Calculated properties

hafnium disilicide (Cmcm, orthorhombic), off-center N on Si's site, Si 4c site with nearest-neighbor Si at 2.58 Å | RPBE (remark: not checked against measurements; only metastable, as the same atoms are lower as a pair) | formation energy above that of the most favorable N site, at the Hf-rich extreme where the formation energy of a native defect falls to zero 1.16 eV | formation energy above that of the most favorable N site, at the Si-rich extreme where the formation energy of a native defect falls to zero 2.44 eV | defect formation energy relative to the lowest-energy N site, with chemical potentials halfway between their extremes 1.16 eV
CO* on Si-terminated IrSi(011) (b < a < c) at a preadsorbed Cl coverage of 2.5 nm⁻², surface cell area 1.57 nm² | r²SCAN+rVV10//rev-vdW-DF2 (remark: the same calculation in rev-vdW-DF2 missed its lab check on clean surfaces) | binding energy to the surface (negative if bound) -1.73 eV | ΔΔE_ads vs. clean surface (positive = weaker binding) -0.10 eV
silicon-I, complex of a substitutional Al dopant and a substitutional Al dopant, spin magnetic moments of 1 and 0 μB in charge states -1 and -2, respectively | HISS (remark: the pair isn't bound at some charges) | generalized coordinate change ΔQ, charge states -1/-2 1.31 amu^½ Å | largest atomic displacement between the -1 and -2 charge states 0.10 angstrom
c-Si (Fd-3m) containing 1.5×10²¹ S atoms per cm³ on lattice sites (3.12 at.%), periodically repeated neutral dopants, lattice constants fixed at the undoped r2SCAN values, no SOC | r2SCAN (remark: not checked against measurements; its carriers are neither clearly free nor bound) | ΔE$_V$ on doping (host-core aligned) -0.188 eV | retained spectral weight at the valence band maximum (VBM) 91 % | S-projected weight of the valence-band edge 3.1 %
bond scission in adsorbed SiCl$_3$CH$_3$ yielding SiCl$_2$CH$_3$* + Cl* on the Ni/Si termination of NiSi(010) (Miller indices for b < a < c) | rev-vdW-DF2 | d(Si–Cl) at the transition state for the bond being cleaved 2.33 angstrom | ν$_{imag}$ of the transition state (magnitude, slab frozen) 123 cm^-1 | q$_{ads}$(TS), net Bader charge -0.35 e | ZPE correction to the forward barrier -0.03 eV
amorphous mixed oxide of indium, gallium and zinc in the atomic proportions 1:2:1, O vacancy with two H 2.4 and 2.7 Å away (charge +1; as H2; the missing O was bonded to 1 In, 1 Ga and 1 Zn; the metals nearest to the vacant site are Ga at 2.0 Å, Zn at 2.0 Å, In at 2.9 Å, Ga at 3.1 Å and Ga at 3.2 Å) | HSE06 (remark: not checked against measurements; a learned potential made the glass) | energy relative to the average of the two neighboring charge states (positive if this form is never stable) 1.45 eV
one Ta atom adsorbed on 6% biaxially tensile-strained free-standing pristine monolayer 1H-MoS$_2$, at the transition state for crossing the sheet | r²SCAN+rVV10 (remark: the top is a crossing of two electronic states) | distance of the atom from the monolayer mid-plane 1.11 angstrom | atoms-in-molecules (AIM) charge on Ta 1.55 e | Hirshfeld moment on Ta 0.04 μB | total spin moment M$_{tot}$ 1 μB | nearest-neighbour Ta–S distance 2.32 angstrom | nearest-neighbour Ta–Mo distance 2.59 angstrom
CuAu-I ordered InGaAs2 (P-4m2), Be on Ga's site next to S on As's site, an ordered alloy, in its lowest form at each charge | HSE06 (remark: not checked against measurements) | P$_{min}$ (q = 0), lowest principal value of the elastic dipole tensor P$_{ij}$ (P > 0 for expansion) -7.7 eV | middle principal value of the elastic dipole tensor P$_{ij}$ at q = 0 (positive = expands the crystal) -7.4 eV | highest principal component of the elastic dipole tensor, P$_{max}$ (charge state 0, positive for expansion of the host) -6.7 eV
cubic Y2O3 (Ia-3), Ge on Y's site next to interstitial H, charge +2, C1 symmetry, local vibrational mode: the 2nd highest of 3 found about its light atoms, a bend or wag of H across its bond to O | r2SCAN | harm. freq. 962 cm^-1 | harmonic wavenumber with deuterium substituted for the hydrogen atom of the defect 718 cm^-1 | harmonic LVM frequency with one ¹⁶O located 0.99 Å from the defect H replaced by ¹⁸O 960 cm^-1
amorphous mixed oxide of indium, gallium and zinc in the atomic proportions 4:2:3, Zn atom (neighbours O at 1.92, 1.99 and 2.00 Å; H at 1.58 Å; nearest metal In at 3.02 Å; 1.58 Å from the defect) at an O vacancy with one H 3.7 Å away (charge -1; as H on metal; the missing O was bonded to 1 In, 1 Ga and 2 Zn; the metals nearest to the vacant site are Zn at 1.6 Å, In at 2.0 Å, In at 2.2 Å, Zn at 2.3 Å and Ga at 3.0 Å) | LAK ΔSCF on r²SCAN geometries (remark: not checked against measurements; a learned potential made the glass; it may ionize in a larger cell; metals trap two of the electrons, and in HSE06 such forms are almost never as stable as charge +1; without the cell's charged background, about 0.2 eV higher per unit of positive charge) | Zn 2p XPS binding energy shift vs. the mean over Zn atoms in the defect-free film -0.13 eV
(10$\bar{1}$4) surface of MnCl$_2$, reaction Mn* + 2 Cl* + 2 CH3CN(g) → Mn vacancy + MnCl2(CH3CN)2(g) at a top Mn atom (originally bonded to 5 Cl), 1.58 nm² surface cell | RPBE//r²SCAN+rVV10 (remark: not checked against measurements) | overall reaction energy per atom removed 0.04 eV
α-cristobalite SiO2(101) with 4.9 single silanols per nm², band of the C-C stretch of CH3 bonded to C (the lower in wavenumber of 2 such; 2 modes per cell) at the reacting site after the step O-SiMe3* + [AlMe2(OiPr)]2 → O-Al2Me3(OiPr)2* + SiMe4 (earlier: SiMe3(NMe2) binds at O-H and loses NMe2 as HNMe2), 1.6 nm² cell | r²SCAN+rVV10 (remark: not checked against measurements; the product may have lower forms) | I$_{IR}$ per cell (E ⊥ surface) 2.4 km/mol
gas-phase reaction of the N,N'-dimethylacetamidinate complex Rh(Me-amd)(CO)$_2$ with PH$_3$ to form Rh(PH$_2$)(CO)$_2$ and N,N'-dimethylacetamidine, HMe-amd: N,N'-dimethylacetamidine, Me-amd: N,N'-dimethylacetamidinate | ωB97X-D3(BJ) | length of the first reactant's rhodium–nitrogen bond undergoing reaction 2.07 angstrom | Mayer's bond order for the reacting rhodium-nitrogen bond in the first-listed reactant 0.93 | Rh Hirshfeld charge (first reactant) 0.22 e | separation between the H and P atoms of the second reactant's reacting bond 1.42 angstrom | Mayer bond order of the second reactant's reacting hydrogen–phosphorus bond 0.98
wurtzite GaN alloyed with Li and Hf at 8.33% and 16.7% of the cation sites, respectively, fully relaxed Ga$_{36}$Hf$_8$Li$_4$N$_{48}$ supercell, one special quasi-random structure | HSE06 on r²SCAN+rVV10 geometries (remark: this method missed its lab check) | calculated band gap (counting any defect levels) 2.4 eV
aqueous reaction Si(NH₂)₃-NHSi(OH)₃ + HF + H₃O⁺ (Si–N cleavage, silicon nitride cluster model), associative route in 1 M pre-associated etchant with 3 extra explicit solvent waters | r²SCAN-D4/SMD//B3LYP-D4 (remark: this method missed its lab check) | ΔG(TS5) vs. separated reactants (H transfer, 25 °C) -130.9 kJ mol⁻¹ | G(fifth intermediate, adduct) − G(separated reactants) at 25 °C -152.8 kJ mol⁻¹ | ΔG(TS7) vs. separated reactants, Si–N bond breaking, T = 25 °C -112.4 kJ mol⁻¹
ordered Hf$_{0.5}$Zr$_{0.5}$O$_2$ (Pc, monoclinic), complex of Ga on the Hf site and W on the Hf site, polar orthorhombic phase, Hf and Zr in alternate (001) planes, charge -2, spin 3/2, about C1 symmetry, nucleus: O with 1 Ga at 1.93 Å, 1 W at 2.10 Å and 1 Zr at 2.13 Å, 2.1 Å from the atom with the most spin | PBEsol on HSE06 geometries | isotropic hyperfine interaction with the oxygen-17 nucleus 0.18 MHz | ¹⁷O anisotropic hfi parameter (A∥ − a)/2 2.00 MHz | ¹⁷O NQCC 3.75 MHz | N↑ − N↓ in the atom's Voronoi cell 0.111 electrons
wurtzite aluminum nitride (P6$_3$mc, hexagonal), complex of Mg on the Al site and Zr on the Al site, charge -1, spin 1/2, about Cs symmetry, nucleus: Al with 4 N at 1.87 to 1.88 Å, 2.96 Å from the atom with the most spin, mean of 2 alike | HSE06 (remark: the isotropic part lacks core polarization) | smallest-magnitude principal value of the ²⁷Al hyperfine tensor 15.0 MHz | intermediate-magnitude principal component of A(²⁷Al) 15.9 MHz | largest-magnitude principal component of A(²⁷Al) 16.9 MHz
diffusion of the pair of substitutional Ni and a vacancy on Cu sites in bulk θ-CuAl2 | r2SCAN (remark: not checked against measurements; a path might leave an antisite behind) | E$_m$ 1.52 eV
Cl + Nb(CH$_3$O)$_5$ → HCl + Nb(CH$_3$O)$_4$(HCHO) (abstraction, gas phase) | PBE0-D3(BJ)//ωB97X-D3(BJ) (remark: the same calculation in ωB97M-V missed its lab check on transition metals' reaction enthalpies) | H(products) − H(reactants) at 298 K -53.1 kJ mol⁻¹
a-InZnO (In:Zn = 1:3), Zn atom (neighbours O at 1.92, 1.97 and 2.27 Å; H at 1.59 Å; nearest metal Zn at 2.56 Å; 1.59 Å from the defect) at interstitial H (charge -1; as H on metal; nearest metals Zn at 1.6 Å, Zn at 1.7 Å, In at 3.0 Å, Zn at 3.0 Å and In at 3.1 Å) | r²SCAN ΔSCF (remark: not checked against measurements; a learned potential made the glass; the structure isn't a minimum in HSE06; usually not the lowest form at this charge; without the cell's charged background, about 0.2 eV higher per unit of positive charge) | Zn 2p XPS binding energy shift vs. the mean over Zn atoms in the defect-free film 0.36 eV
c-boron nitride, B-on-N antisite defect, spin magnetic moments of 0 and 1 μB in charge states +4 and +3, respectively | DD-r²SCAN (remark: one charge is never the lowest (negative U); an unsure charge correction; such values missed their lab check) | lattice relaxation energy in charge state +4, starting from the relaxed structure of charge state +3 1.79 eV | Huang–Rhys S of the final charge state +4 after a vertical transition at the geometry of charge state +3 23 | accepting-mode phonon energy ħΩ for charge state +4, along the +4/+3 configuration coordinate 73 meV | lattice relaxation energy in charge state +3, starting from the relaxed structure of charge state +4 1.80 eV | Huang–Rhys S of the final charge state +3 after a vertical transition at the geometry of charge state +4 23 | accepting-mode phonon energy ħΩ for charge state +3, along the +4/+3 configuration coordinate 76 meV
a-GaZnO (Ga:Zn = 5:1), O atom (bonded to 3 Ga at 1.82 to 1.99 Å), defect-free quenched configuration #8 | r2SCAN (remark: such values missed their lab check; a learned potential made the glass) | electric quadrupole coupling constant C_Q of the O-17 nucleus 5.97 MHz | electric field gradient asymmetry parameter 0.11
polar orthorhombic (Pca21) HfO$_2$ with Y on 6.25% of the cation sites and compensating vacancies on 1.56% of the O sites, epitaxial constraint: polar phase (001), biaxial strain +1%, orientation of lowest energy for this phase, 1 SQS, Hf$_{30}$Y$_2$O$_{63}$ | r²SCAN+rVV10 (remark: not checked against measurements) | minimum pseudocubic lattice parameter 5.011 angstrom | intermediate pseudocubic lattice constant 5.085 angstrom | longest pseudocubic lattice parameter 5.297 angstrom
a-GaZnO (Ga:Zn = 2:1), O atom (bonded to 2 Ga and 1 Zn at 1.82 to 1.88 Å), defect-free quenched configuration #7 | HSE06 on r²SCAN geometries (remark: such values missed their lab check; a learned potential made the glass) | electric quadrupole coupling constant C_Q of the O-17 nucleus 4.74 MHz
Ga vacancy with added H near the interface of Al₂O₃ on GaN(0001), at a depth of 0.8 Å in GaN, measured from interface 1 between its Ga face (0001) and Al₂O₃ | HSE06 (remark: one site in one model; a metastable level; includes a wider rearrangement of the stack; this method missed its lab check) | (+2/+1) charge transition level above the VBM of GaN 2.59 eV
antiparallel CdI$_2$-type PbCl$_2$ bilayer sliding from AbC AcB to AbC BaC stacking, stacking order: bottom → top, anions: uppercase | LDA (remark: not checked against measurements; the LDA lacks long-range dispersion) | interlayer binding energy E$_b$ 7.96 meV/Å^2
In$_2$O$_3$(111) (bixbyite, Ia-3, fluorinated surface, 3.4 F/nm²), ligand transfer F* + GaCl3 → Cl* + GaFCl2, which hands Cl to a top In atom (originally bonded to 3 O and 3 F), 1.78 nm² surface cell | RPBE//r²SCAN+rVV10 (remark: r2SCAN+rVV10 missed its lab check on barriers; a higher saddle may lie on the way; the reagent may bind far more strongly at the surface's O) | intrinsic activation energy (relative to the adsorbed reactant) 1.54 eV
B-doped InSb (F-43m, 4.5×10²⁰ cm⁻³, 3.12% of In sites substituted), periodic impurity array (q = 0), undoped r2SCAN+rVV10 latt. params., w/o SOC | r2SCAN (remark: the same calculation in HSE06 missed its lab check; the doped cell's gap is inverted; the doped cell is a semimetal) | calculated bandgap shift upon doping, measured between the host-like band edges -0.153 eV
amorphous mixed oxide of indium, gallium and zinc in the atomic proportions 10:1:1, In atom (neighbours O at 2.12, 2.13, 2.13 and 2.15 Å; H at 1.95 Å; nearest metal In at 3.33 Å; 1.95 Å from the defect) at an O vacancy holding one H (charge +1; as H on metal; the missing O was bonded to 4 In; nearest metals In at 2.1 Å, In at 2.1 Å, In at 2.5 Å, In at 2.9 Å and Zn at 3.7 Å) | LAK ΔSCF on r²SCAN geometries (remark: not checked against measurements; a learned potential made the glass; without the cell's charged background, about 0.2 eV higher per unit of positive charge) | In 3d XPS binding energy shift vs. the mean over In atoms in the defect-free film 0.42 eV
titanium nitride (Fm$\bar{3}$m, cubic), cleavage through a sheet of C on N sites in the (100) plane, C coverage 2.79 nm⁻², i.e. 1 per 4 surface primitive cells, neutral supercell, 2.12 Å interplanar spacing at the cut, both fracture faces terminated by Ti and N | r²SCAN+rVV10 on r²SCAN geometries (remark: not checked against measurements) | change in relaxed ideal work of fracture per C atom (energy at the new surface minus that in the bulk, negative if embrittling) 0.15 eV | relative change in relaxed work of separation with respect to the pure crystal 1.9 % | relaxed work of separation W$_{sep}$ (both surfaces combined) 3.65 J m-2
amorphous mixed oxide of indium, gallium and zinc in the atomic proportions 4:1:1, Ga atom (bonded to 4 O; 3.67 Å from the defect) at interstitial H (charge -1; as a hydroxyl; nearest metals In at 2.5 Å, In at 2.5 Å, Zn at 2.5 Å, In at 2.8 Å and In at 3.0 Å) | r2SCAN (remark: such values missed their lab check; a learned potential made the glass; metals trap two of the electrons, and in HSE06 such forms are almost never as stable as charge +1; includes a lasting rearrangement of the glass) | ⁷¹Ga quadrupolar coupling constant C_Q 20.9 MHz | electric field gradient asymmetry parameter 0.64
Ag/Os(0001) (single adatom, B step, triangular microfacet) | transition-state theory on r²SCAN+rVV10 (remark: this method missed its lab check on barriers) | hop frequency per pathway on the terrace at 25 °C 3.3e+10 s⁻¹